compound	space group	system	method	remark	surface energy σ [J m-2]
Hg5Ga2Se8	I-4m2	(112) surface	r²SCAN+rVV10	perhaps lowered by a distortion	0.36